At the DFT (PBE) level, wurtzite zinc sulfide (space group P63mc) ((11-20) biaxial strain, ε_∥ = -3.6%, ε_⊥ = 0) shows a lowest q = 0 optical phonon frequency ν_opt (minus sign if imaginary) of 59.86 1/cm, a mean electronic dielectric constant ε_∞ of 5.839 and a mean long-wavelength refractive index of 2.417. In the lab, unstrained ZnS (F-43m) shows a refractive index of 2.26 (infrared ATR material). In the lab, unstrained ZnS (phase not stated) shows an electronic permittivity of 5.2.
According to AM05, ZrSi2O6 (space group C222) (remark: doubtful: it includes the strain energy of another functional's geometry) has a formation enthalpy of -2.81 eV per atom.
According to SevenNet-l3i5 (machine-learned potential), MgZnO2 (space group R-3m) (under biaxial strain of +0.75% in the (0001) plane) has a V/N of 10.0 Å³ per atom.
According to DFT-LDA, tetragonal germanium disulfide (space group I-42d) has a density of 3.439 g/cm^3, a mean NN distance of 2.218 Å, an a of 5.368 Å, a cell parameter along the c axis of 9.166 Å and an average of the 4 shortest interatomic distances from the Ge site of 2.218 Å. Experimentally, it has a = 5.48, c = 9.14 Å (II). Experimentally, GeS2 (orthorhombic, Fdd2) has a density of 2.94 g/cm³ (287 K).